Within r2SCAN+D3(BJ), a 2D form of SnPtS2Se2 (space group No. 8) (number of layers: 4) (remark: doubtful: the gap is so narrow that the bands may be crossed or inverted) is found to have a calculated E_g of 0.1 eV.